Within ωB97X-D3(BJ), the gas-phase silylation Ir(hfac)(CO)2 + Si2H6 → Ir(SiH3)(CO)2 + SiH3OC(CF3)(CHC(CF3)(O)) (hfac: hexafluoroacetylacetonate) is found to have a singlet TS entropy with respect to the isolated reactants (step 1 of 2, 298 K, 1 bar) of -169.9 J/(mol K) and a ΔZPE‡ relative to separated reactants (singlet path, step 1 of 2) of 4.2 kJ/mol.